r2SCAN run on orthorhombic ScZrZn4 (space group #71) finished: Sc 3d partial density of states at the Fermi level per eV per Sc atom = 1.21, Zr 4d partial density of states at the Fermi level per eV per Zr atom = 1.66, Zn 3d partial density of states at the Fermi level per eV per Zn atom = 0.020